MgHg2Te3 (Cc, monoclinic), point defect Ag_{i}
functional: the study of a defect (r2SCAN+rVV10, against HSE06's band edges)
E_form (mid-gap Fermi level, growth conditions favoring the defect): 0.43 eV
energy to form the interstitial from its elemental reservoir at a mid-gap Fermi level: 0.43 eV

moganite-type AlPO4, point defect Al_{i}
functional: the study of a defect (r2SCAN, against HSE06's band edges)
E_form (mid-gap Fermi level, growth conditions favoring the defect): 5.90 eV
energy to form the interstitial from its elemental reservoir at a mid-gap Fermi level: 2.95 eV

rocksalt MgSe (Fm-3m, cubic), point defect Ag_{Mg}
functional: the study of a defect (r2SCAN, against HSE06's band edges, with one trapped carrier's self-interaction removed)
E_form (mid-gap Fermi level, growth conditions favoring the defect): 0.21 eV

Mg2SnGeP4 (I-4), Sc on Sn's site
functional: the study of a defect (r2SCAN, against HSE06's band edges)
E_form (mid-gap Fermi level, growth conditions favoring the defect): 1.68 eV
mid-gap defect formation energy minimised over sites and allowed chemical potentials: 1.68 eV